{"compound": "NiSrP", "space_group": "P-6m2", "method": "PBEsol with the coupling to phonons", "linear specific heat coefficient [mJ/(mol K²)]": 4.96}
{"compound": "MoB4", "space_group": "P63/mmc", "method": "r²SCAN", "calculated E_gap [eV]": 0.0}
{"compound": "WO2", "space_group": "Pbcn", "method": "r²SCAN", "heat of formation [eV per atom]": -2.1, "measured": "WO2 (P21/c): formation enthalpy -562.8 kJ/mol"}
{"compound": "CsI2Br", "space_group": "Pnma", "method": "r2SCAN+rVV10", "crystal density [g/cm3]": 4.55, "energy above the convex hull of competing phases [meV atom⁻¹]": -16, "cohesion energy [eV per atom]": 2.35}